Computed values

When AgAu (space group #141) is calculated with DFT-r2SCAN, the second-order elastic constant C11 is 151 GPa, the second-order elastic constant C12 is 115 GPa, the second-order elastic constant C13 is 116 GPa, the second-order elastic constant C33 is 149 GPa, the second-order elastic constant C44 is 41.7 GPa and the second-order elastic constant C66 is 40.8 GPa.